First-principles data

* tetragonal N3Nb4, (110) plane strained biaxially by +1.5%: PW91 density of electronic states g(E) within roughly 0.2 eV on either side of the Fermi level 0.424 states/eV per atom
* CuHfN2 in P3m1, uniaxial [0001] strain of -3%: DFT (PBE) density of electronic states g(E) within roughly 0.2 eV on either side of the Fermi level 0.871 states/eV per atom, Fermi velocity averaged over the Fermi surface 2.491 10⁵ m/s, energy difference ΔE with respect to the unstrained lattice 9.806 meV per atom, uniaxial stress (tension positive) -8.496 GPa
* Cu2NBr in C2, on the lattice of Cu2NCl: DFT (PBE) density of electronic states g(E) within roughly 0.2 eV on either side of the Fermi level 0.427 states/eV per atom, Fermi velocity averaged over the Fermi surface 4.225 10⁵ m/s
* CHfNTi in R3m: DFT (PBEsol) density of electronic states g(E) within roughly 0.2 eV on either side of the Fermi level 0.295 states/eV per atom, Fermi velocity averaged over the Fermi surface 6.683 10⁵ m/s
* cubic elpasolite F6KRb2V: RPBE density of electronic states g(E) within roughly 0.2 eV on either side of the Fermi level 0.758 states/eV per atom, DOS spin polarization near E_F 100 %, highest spin moment of any atom 1.862 μ_B
* B1 LaSb: PBE+D3 density of electronic states g(E) within roughly 0.2 eV on either side of the Fermi level 0.141 states/eV per atom
* Pb2FeNbO6 in P4/mmm, +1.6% biaxial strain in the (001) plane: SCAN density of electronic states g(E) within roughly 0.2 eV on either side of the Fermi level 0.092 states/eV per atom, DOS spin polarization near E_F -55.23 %, highest spin moment of any atom 4.135 μ_B [experiment: unstrained PbFe0.5Nb0.5O3 (alloy, rhombohedral perovskite, R3): ordered moment = 2.55 μB (polycrystal, for Fe, 4.2 K, neutron diffraction)]
* PrTl3 in Pm-3m: DFT (PBE) (remark: not the ground state) density of electronic states g(E) within roughly 0.2 eV on either side of the Fermi level 1.472 states/eV per atom, Fermi velocity averaged over the Fermi surface 2.739 10⁵ m/s, DOS spin polarization near E_F 54.27 %, Voigt–Reuss–Hill shear modulus 22.44 GPa, isotropic Young's modulus in the Voigt–Reuss–Hill (VRH) scheme 56.96 GPa, C11 62.85 GPa